Computed values

We ran PET-OMat-S (machine-learned potential) on the point defect N_C (next to 3 Nb and 1 Si) in NbSiC2 [R3m] (1 in 14) and found that its substitutional energy is -1.94 eV.
We ran rev-vdW-DF2 on P substituting for S (next to 3 Sn) in Sn2PtS4Se2 [P-3m1] (1 in 16) and found that its substitutional energy is 1.65 eV.
When the point defect Si_Sb (site 1 of 2) in Sb4Se3Te3 [P-1] (1 in 12) is calculated with PET-OMAD-S (machine-learned potential) (remark: doubtful: it includes the strain energy of another functional's geometry), the substitutional energy is 0.54 eV.
When the point defect Al_Ca in CaMgF4 [I4_1md] (1 in 4) is calculated with GGA-PBE, the substitutional energy is 4.44 eV.
We ran PBE+D3 on the point defect O_N (site 2 of 2) in phenacite-type Ge3N4 (1 in 16) (remark: doubtful: it includes the strain energy of another functional's geometry) and found that its substitutional energy is -0.81 eV.
When Cr substituting for W in WMoSe4 [P-6m2] (1 in 4) is calculated with rev-vdW-DF2 (remark: doubtful), the substitutional energy is 0.35 eV.
We ran DFT-LDA on the point defect B_Si in SiO2 [I-4] (1 in 12) (remark: doubtful: it includes the strain energy of another functional's geometry) and found that its substitutional energy is 3.52 eV.
We ran r2SCAN+D3(BJ)-ATM on the point defect C_N (site 2 of 7) in In5GaAlN7 [Cm] (1 in 21) (remark: doubtful: it includes the strain energy of another functional's geometry) and found that its substitutional energy is 3.22 eV.
We ran GGA-PBEsol on the point defect Sn_Nb in Ta2NbWMo2 [Cmm2] (1 in 4) and found that its substitutional energy is 0.81 eV.
We ran DFT-LDA on In substituting for Pb in ScPb2TaO6 [Amm2] (1 in 6) (remark: doubtful: it includes the strain energy of another functional's geometry) and found that its substitutional energy is 1.25 eV.
When the point defect Mg_Sc in Sc4Ir7Si6 [Im-3m] (1 in 8) is calculated with r²SCAN, the substitutional energy is 1.81 eV.
We ran GGA-PBEsol on the point defect As_S (site 1 of 3) in Cd4ZnS3Se2 [Cm] (1 in 9) and found that its substitutional energy is 2.29 eV.
When the point defect Nb_Ti (site 2 of 3) in TiSiC2 [P3m1] (1 in 9) is calculated with SevenNet-l3i5 (machine-learned potential), the substitutional energy is 0.54 eV.
We ran r²SCAN on the point defect Al_Ga in chalcopyrite LiGaTe2 [I-42d] (1 in 10) and found that its substitutional energy is -0.44 eV.
When the point defect Si_N in w-BN [P6_3mc] (1 in 18) is calculated with GGA-PBEsol, the substitutional energy is 11.09 eV.
We ran LAK on the point defect Zr_Y in YRh3B [R-3m] (1 in 7) (remark: doubtful: it includes the strain energy of another functional's geometry) and found that its substitutional energy is -0.04 eV.